First-principles data

We ran r2SCAN+rVV10 on UBa2Cs2S6 (No. 12) (300 K) and found that its cubic anharmonicity of the forces at classical thermal amplitudes as a percentage of the harmonic term is 19, its percent 4-phonon contribution to τ⁻¹ of heat-carrying phonons is 10 and its wave-like tunneling share of κL in percent is 8.